Calculated properties

According to r2SCAN+D4, K$_{2}$MgH$_{3}$F in Immm (at 4.5 GPa) (remark: without LO-TO splitting) has an ω$_{max}$(Γ) of 1486 cm^-1. According to HSE, Ta$_{3}$InB in Pm$\bar{3}$m (remark: without LO-TO splitting) has an ω$_{max}$(Γ) of 714 cm^-1.